First-principles data

InAl5Sb6 [P31m, #157], under biaxial strain of -1.2% in the (10-10) plane
functional: AM05
mean atomic volume: 30.0 Å³ per atom